Calculated properties

| compound | case | functional | shortest Ti(adsorbate)-Co(surface) bond length [Å] | shortest O(adsorbate)-Si(surface) bond length [Å] | largest Δr(Ti–O) upon adsorption [Å] | largest Δr(C–O) upon adsorption [Å] |
|---|---|---|---|---|---|---|
| Ti(OMe)4 adsorbed on bare CoSi2(111), ending in a Si-Co-Si trilayer | adsorbed without dissociation, 0.91/nm² | r2SCAN+rVV10 | 2.48 | 1.78 | 0.160 | 0.038 |